First-principles data

ordered In₀.₅Ga₀.₅As₀.₅Sb₀.₅ (R3m), ε_biax = +3% in the (0001) plane
functional: PET-OMAD-S (machine-learned potential)
strain energy: 13.82 meV atom⁻¹
average in-plane stress (σ_xx + σ_yy)/2 (tensile > 0): 2.498 GPa

ordered Hf₀.₇₅Ti₀.₂₅S₂ (I4̄2m), pressure: 3 GPa
functional: CHGNet 0.3.0 (machine-learned potential)
average volume per atom: 19.4 Å³ per atom

Sn3GeSe4 (I4/mmm)
functional: DFT-r2SCAN
average volume per atom: 26.0 Å³ per atom

rutile-type vanadium difluoride, ε_biax = +1% in the (001) plane
functional: MACE-MPA-0 (machine-learned potential)
strain energy: 0.832 meV atom⁻¹
average in-plane stress (σ_xx + σ_yy)/2 (tensile > 0): 1.015 GPa

FeCo₂Pd (P4mm), ε_biax = +2.4% in the (110) plane
functional: PW91
net magnetic moment μ: 1.65 Bohr magnetons per atom

ordered Ta₀.₅Nb₀.₅ZrSi₂ (Pmmm)
functional: DFT-PBE
DOS within ~0.2 eV of E_F: 0.484 states/eV per atom
G_Hill: 64.23 GPa
VRH Young's modulus: 167.2 GPa

AgSn₃ (Pm3̄m), shear strain of +3% between the [001] and [110] directions
functional: DFT-PBEsol
remark: doubtful
DOS within ~0.2 eV of E_F: 0.389 states/eV per atom

CaPbTi2O6 (I-42m)
functional: DFT-PBE
theoretical bandgap energy: 1.96 eV